Computed values

formula, symmetry, system, method, remark, result, measured
Sc2Co3Pt, R-3m, -, HSE12s, -, electronic DOS in a window of about ±0.4 eV centered on the Fermi energy 0.419 states/eV per atom; spin polarization around the Fermi energy -14.33 %; largest local magnetic moment (spin contribution) 2.027 μ_B, -
Ag3In, C2/m, -, r2SCAN+SOC, -, electronic DOS in a window of about ±0.4 eV centered on the Fermi energy 0.297 states/eV per atom, -
V4ZnC2S, "P-6m2, No. 187", -, GGA-PBEsol, -, electronic DOS in a window of about ±0.4 eV centered on the Fermi energy 0.607 states/eV per atom, -
Ta2Ir6B, "Fm-3m, No. 225", "Nb_Ta, 1 in 8", HSE, -, electronic DOS in a window of about ±0.4 eV centered on the Fermi energy 0.376 states/eV per atom, -
Sn3Ge7Si2, "P3m1, No. 156", -, OFR2, doubtful, electronic DOS in a window of about ±0.4 eV centered on the Fermi energy 0.173 states/eV per atom, -
MnFe2Ni2, "R-3m, No. 166", "Ru_Fe, 1 in 14", r2SCAN+rVV10, -, electronic DOS in a window of about ±0.4 eV centered on the Fermi energy 0.743 states/eV per atom; spin polarization around the Fermi energy -55.61 %; largest local magnetic moment (spin contribution) 3.691 μ_B, -
TiPdGe, P-62m, "Fe substituting for Pd, 1 in 9", r²SCAN, -, electronic DOS in a window of about ±0.4 eV centered on the Fermi energy 0.561 states/eV per atom; spin polarization around the Fermi energy -2.59 %; net μ_spin per cell 2.084 μ_B; largest local magnetic moment (spin contribution) 2.472 μ_B, -
Nb5Si3 (pentaniobium trisilicide), "P63/mcm, No. 193", "K_Nb (8-fold site), 1 in 20", HISS, -, electronic DOS in a window of about ±0.4 eV centered on the Fermi energy 0.435 states/eV per atom, -
Rh3Co7, "P-6m2, No. 187", "Ni_Rh (site 1 of 2), 11.1% Ni", r²SCAN, -, electronic DOS in a window of about ±0.4 eV centered on the Fermi energy 0.769 states/eV per atom; spin polarization around the Fermi energy -56.68 %; net μ_spin per cell 45 μ_B; largest local magnetic moment (spin contribution) 2.066 μ_B, -
Ru2PtAl3, "Cmmm, No. 65", "N_i[0], 24-atom cell", SOGGA, -, electronic DOS in a window of about ±0.4 eV centered on the Fermi energy 0.172 states/eV per atom, -
SnGe3Si, "Imm2, No. 44", "Si_Ge[0] (site 3 of 6), 30-atom cell", r²SCAN, -, electronic DOS in a window of about ±0.4 eV centered on the Fermi energy 0.033 states/eV per atom, -
Nb10Ga3Sn3, P1, "neutral H interstitial, 32-atom cell", HSE, -, electronic DOS in a window of about ±0.4 eV centered on the Fermi energy 0.460 states/eV per atom, -
MnFe14Co, "Cmmm, No. 65", "V_Fe[0] (site 3 of 6), 32-atom cell", r²SCAN, -, electronic DOS in a window of about ±0.4 eV centered on the Fermi energy 0.685 states/eV per atom; spin polarization around the Fermi energy -57.97 %; net μ_spin per cell 82.93 μ_B; largest local magnetic moment (spin contribution) 3.554 μ_B, -
La4PoTe3, "Pm-3m, No. 221", "V_Po[0], 32-atom cell", HSE, -, electronic DOS in a window of about ±0.4 eV centered on the Fermi energy 0.598 states/eV per atom, -
epsilon-nickel nitride, -, -, BEEF-vdW, -, electronic DOS in a window of about ±0.4 eV centered on the Fermi energy 0.707 states/eV per atom, -
BaMn2PAs, "I4mm, No. 107", "Ge_As, 1 in 5", r2SCAN+rVV10, doubtful: it relaxed to a cell whose proportions differ from the given one's by over 8%, electronic DOS in a window of about ±0.4 eV centered on the Fermi energy 0.576 states/eV per atom; spin polarization around the Fermi energy -24.23 %; net μ_spin per cell 41.7 μ_B; largest local magnetic moment (spin contribution) 3.994 μ_B, -
Zr2Sn, "Pnma, No. 62", -, DFT-LDA, -, electronic DOS in a window of about ±0.4 eV centered on the Fermi energy 0.896 states/eV per atom, -
B2 MnPd, -, -, HSE03, -, electronic DOS in a window of about ±0.4 eV centered on the Fermi energy 0.382 states/eV per atom; largest local magnetic moment (spin contribution) 4.403 μ_B, "MnPd (P4/mmm): ordered moment 4.4 μB (for Mn, neutron diffraction)"
HfFeCoGa, F-43m, -, r²SCAN, -, electronic DOS in a window of about ±0.4 eV centered on the Fermi energy 0.289 states/eV per atom, -
Mo2CrRuN4, P3m1, "neutral Ru vacancy, 32-atom cell", DFT-LDA, -, electronic DOS in a window of about ±0.4 eV centered on the Fermi energy 0.514 states/eV per atom, -
Mg4Au2Sn, "R-3m, No. 166", "V_Mg[0] (11-fold site), 28-atom cell", r2SCAN+SOC, -, electronic DOS in a window of about ±0.4 eV centered on the Fermi energy 0.335 states/eV per atom, -
TiNbZn4, "F-43m, No. 216", "B_i[0], 24-atom cell", r²SCAN, -, electronic DOS in a window of about ±0.4 eV centered on the Fermi energy 0.699 states/eV per atom, -
Ca3MgAg2, "P4/mmm, No. 123", -, r2SCAN+SOC, -, electronic DOS in a window of about ±0.4 eV centered on the Fermi energy 0.694 states/eV per atom, -
Ba2Pt5Au5, Pmmm, "Sr substituting for Ba (next to 6 Au and 12 Pt), 1 in 4", r²SCAN, -, electronic DOS in a window of about ±0.4 eV centered on the Fermi energy 0.434 states/eV per atom, -